DFT results

r2SCAN+rVV10 run on Amm2 La4O4Se3(010) on P4/nbm BaAl2Te4(100) finished: work of interfacial separation = 0.474 J/m2, closest atomic contact across the interface = 3.14 Å, interfacial dipole shift = -1.28 eV
r2SCAN+rVV10 run on Ti5Se4(110) with a Li(100) overlayer finished: work of interfacial separation = 0.967 J/m2, closest atomic contact across the interface = 2.42 Å, contact potential difference Φ(Li) − Φ(Ti5Se4) = -0.523 eV
r2SCAN meta-GGA run on interface between silver and nickel finished: specific interface energy σ_int = 0.828 J/m2, ideal work of adhesion = 2.21 J/m2
r2SCAN+rVV10 with HSE06 band edges run on SrIn2P2(0001)/InP(111)B heterojunction, fit 2 finished: valence band lineup (SrIn2P2 measured from InP) = 0.540 eV, conduction band lineup (SrIn2P2 measured from InP) = 0.161 eV
r2SCAN meta-GGA run on ZrN on ZnS(001) finished: energy per unit interface area = 0.939 J/m2
r2SCAN+rVV10 with HSE06 band edges run on Bi2OS2(001)/La3TaO7(100) heterojunction finished: valence band lineup (Bi2OS2 measured from La3TaO7) = -0.348 eV, conduction band lineup (Bi2OS2 measured from La3TaO7) = -4.34 eV
HSE06 + spin-orbit coupling run on junction between Ga0.875In0.125As and In0.5Al0.4375Ga0.0625As on a (001) In0.375Al0.625As substrate finished: conduction band lineup (In0.5Al0.4375Ga0.0625As measured from Ga0.875In0.125As) = 0.263 eV, valence band lineup (Ga0.875In0.125As measured from In0.5Al0.4375Ga0.0625As) = 0.300 eV, calculated band gap of Ga0.875In0.125As = 0.777 eV, calculated band gap of In0.5Al0.4375Ga0.0625As = 1.34 eV
a dielectric-dependent hybrid + spin-orbit coupling run on β-Al1.5In0.5O3/β-Ga2O3 on β-Ga2O3(−201) finished: conduction band lineup (β-Ga2O3 measured from β-Al1.5In0.5O3) = -1.01 eV, calculated band gap of β-Al1.5In0.5O3 = 6.11 eV, calculated band gap of β-Ga2O3 = 5.05 eV
r2SCAN+rVV10 run on Au(111) with an YGa2(10-11) overlayer finished: work of interfacial separation = 2.43 J/m2, closest atomic contact across the interface = 2.50 Å, contact potential difference Φ(YGa2) − Φ(Au) = -1.08 eV
r2SCAN+rVV10 run on monolayer ZrNCl on NbC(100) finished: unrelaxed work of adhesion = 0.614 J/m2, vertical distance between the monolayer and the surface = 2.94 Å, contact work function = 3.68 eV, change in vacuum level upon adsorption of the 2D material = 0.987 eV
r2SCAN+rVV10 run on LaOF(001) with a Nb2Se9(001) overlayer finished: work of interfacial separation = 0.334 J/m2, closest atomic contact across the interface = 2.54 Å, interfacial dipole shift = -1.20 eV
r2SCAN+rVV10 run on PbZrO3(100) with an InP(110) overlayer, fit 2 finished: work of interfacial separation = 0.677 J/m2, closest atomic contact across the interface = 2.20 Å, interfacial dipole shift = 0.642 eV
r2SCAN meta-GGA run on Ca on Ga2AsP(001) finished: energy per unit interface area = -2.99 J/m2
r2SCAN+rVV10 with HSE06 band edges run on AlSb(110)/Bi2O2Te(103) heterojunction finished: valence band lineup (AlSb measured from Bi2O2Te) = 0.199 eV, conduction band lineup (AlSb measured from Bi2O2Te) = 1.55 eV
r2SCAN+rVV10 with HSE06 band edges run on R-3m NiCl2(0001) on P63/mmc InGaO3(0001) finished: valence band lineup (NiCl2 measured from InGaO3) = -0.162 eV, conduction band lineup (NiCl2 measured from InGaO3) = 0.775 eV
r2SCAN+rVV10 run on Ge(100) with a ZnAl2Se4(100) overlayer finished: work of interfacial separation = 0.968 J/m2, closest atomic contact across the interface = 2.39 Å, interfacial dipole shift = 1.10 eV
r2SCAN+rVV10 run on P21/m HfTe3(001) on Fm-3m Mg2Sn(111) finished: closest atomic contact across the interface = 2.85 Å, interfacial dipole shift = 1.48 eV
r2SCAN+rVV10 run on BaF2(111) with a Zr(0001) overlayer (remark: this method failed a lab check: work of separation) finished: work of interfacial separation = 0.727 J/m2
r2SCAN+rVV10 with HSE06 band edges run on monolayer GeS stacked on monolayer PdS2 (remark: this method failed a lab check: barrier for holes) finished: valence band lineup (PdS2 measured from GeS) = -0.651 eV
r2SCAN+rVV10 with HSE06 band edges run on Ca4P2O(001)/BeO(10-10) heterojunction, fit 2 finished: valence band lineup (Ca4P2O measured from BeO) = 3.72 eV, conduction band lineup (Ca4P2O measured from BeO) = -3.84 eV
r2SCAN+rVV10 run on NiSi2(111) with a TiSb2(101) overlayer finished: work of interfacial separation = 1.57 J/m2, closest atomic contact across the interface = 2.50 Å, contact potential difference Φ(TiSb2) − Φ(NiSi2) = -0.302 eV
r2SCAN+rVV10 run on P4/nmm CaHI(001) on Pa-3 SrN2O6(100) finished: work of interfacial separation = 0.151 J/m2, closest atomic contact across the interface = 3.43 Å, interfacial dipole shift = -0.0335 eV
r2SCAN meta-GGA run on TiSi2 on AlSb(110) finished: energy per unit interface area = 1.43 J/m2
r2SCAN+rVV10 run on Ca4As2O(001) with a Cu2MgSiS4(110) overlayer finished: work of interfacial separation = 0.645 J/m2, closest atomic contact across the interface = 2.41 Å, interfacial dipole shift = 0.824 eV
r2SCAN+rVV10 run on Bi2Te2S on BiTeCl finished: binding energy between the layers = 10.6 meV/Å^2, vertical distance between the layers = 3.45 Å, dipole-induced potential step at the interface = -0.00453 eV
r2SCAN+rVV10 run on tetragonal HfO2(001) with a Ta(100) overlayer (remark: this method failed a lab check: work of separation) finished: work of interfacial separation = 2.43 J/m2
r2SCAN+rVV10 with HSE06 band edges run on Fm-3m Pd(100) on I4/mmm Cs2HgO2(110), fit 2 (remark: this method failed a lab check: a barrier's change between two metals on one substrate) finished: φ_Bn = 1.05 eV, φ_Bp = 2.36 eV
r2SCAN+rVV10 run on hexagonal MoTe2(0001) with a Bi2Te2Se(0001) overlayer finished: work of interfacial separation = 0.278 J/m2, closest atomic contact across the interface = 3.80 Å, interfacial dipole shift = 0.0212 eV
r2SCAN+rVV10 run on hexagonal CuAlO2(10-10) with a BeTe(100) overlayer finished: work of interfacial separation = 0.959 J/m2, closest atomic contact across the interface = 1.56 Å, interfacial dipole shift = 1.49 eV
r2SCAN+rVV10 with HSE06 band edges run on Ni3Sn4(001)/AlAs(100) stack (remark: this method failed a lab check: a barrier's change between two metals on one substrate) finished: φ_Bn = 1.09 eV, φ_Bp = 0.892 eV
r2SCAN+rVV10 run on RuGa2(010) with a BP(100) overlayer finished: closest atomic contact across the interface = 2.12 Å
a dielectric-dependent hybrid + spin-orbit coupling run on junction between β-In0.5Al0.5GaO3 and β-Ga1.5In0.5O3 on a (−201) β-In0.5Al0.5GaO3 substrate (remark: this method failed a lab check: barrier for holes) finished: valence band lineup (β-In0.5Al0.5GaO3 measured from β-Ga1.5In0.5O3) = 0.0920 eV